hexagonal ZrRh2 (P63/mmc); r²SCAN; formation energy -0.79 eV/atom
orthorhombic Sc5TiPd6 (Immm); r²SCAN; formation energy -0.82 eV/atom
C15 NpFe2 (Fd-3m); r²SCAN; formation energy 0.02 eV/atom
monoclinic YMoB3 (P21/m); r²SCAN; formation energy -0.65 eV/atom
rhombohedral Y2GaS (R-3m); r²SCAN; formation energy -1.48 eV/atom
trigonal AcGaIO6 (P312); r²SCAN; formation energy -1.75 eV/atom
monoclinic Cs6GaBi3 (P21/m); r2SCAN+rVV10; formation energy -0.56 eV/atom
monoclinic Pd4Cu2B (C2/m); r²SCAN; formation energy -0.14 eV/atom
hexagonal BaPdZn (P-6m2); r²SCAN; formation energy -0.54 eV/atom
CuAgAu14 (Amm2); r²SCAN; formation energy -0.01 eV/atom
orthorhombic CaPd3B (Cmcm); r²SCAN; formation energy -0.56 eV/atom
monoclinic C7H4N4S (P21/c); r2SCAN+rVV10; formation energy 0.18 eV/atom
monoclinic In2NpBr6 (P21/c); r2SCAN+U; formation energy -1.27 eV/atom
Ba2CoAuN (P4/mmm); r²SCAN; formation energy -0.61 eV/atom
tetragonal Er3Ga2 (I4/mcm); r²SCAN; formation energy -0.65 eV/atom
orthorhombic BaEuAg2 (Pmn21); r²SCAN; formation energy -0.27 eV/atom
tetragonal Mg3Rh2 (P4/mbm); r²SCAN; formation energy -0.39 eV/atom
trigonal KMnFeCl6 (P312); r2SCAN+U+rVV10; formation energy -1.52 eV/atom
tetragonal Fe2RhPt4Cu (P4mm); r²SCAN; formation energy -0.23 eV/atom
monoclinic La4Zn7Ge6 (C2/m); r²SCAN; formation energy -0.56 eV/atom
orthorhombic TmPdGa2 (Cmcm); r²SCAN; formation energy -0.86 eV/atom
tetragonal Hf4PdAu (P4/mmm); r²SCAN; formation energy -0.49 eV/atom
tetragonal Sr4ZnGa2 (I4/mmm); r²SCAN; formation energy -0.27 eV/atom
tetragonal Rh2CrSb (I4/mmm); r²SCAN; formation energy -0.36 eV/atom
monoclinic SrPt2Bi2 (P21/m); r2SCAN+rVV10; formation energy -0.62 eV/atom
triclinic C5H5N9 (P-1); r2SCAN+rVV10; formation energy 0.20 eV/atom
Ca2CoRhSn4 (Amm2); r²SCAN; formation energy -0.50 eV/atom
tetragonal La2W2N5 (P4/mmm); r²SCAN; formation energy -1.22 eV/atom
Ba3Ag2Zn (Pnma); r²SCAN; formation energy -0.21 eV/atom
monoclinic KCuCrF6 (P21/c); r2SCAN+U; formation energy -2.70 eV/atom
tetragonal Zr2CoGa8 (P4/mmm); r²SCAN; formation energy -0.44 eV/atom
triclinic C7H11ClN2O2S (P-1); r2SCAN+rVV10; formation energy -0.28 eV/atom